{"compound": "HfSiN₂O", "space_group": "Cc", "method": "MACE-MPA-0 (machine-learned potential)", "formation enthalpy [eV atom⁻¹]": -1.89}
{"compound": "Y2HfSiO7", "space_group": "Cm", "method": "DFT-PBEsol", "formation enthalpy [eV atom⁻¹]": -3.37}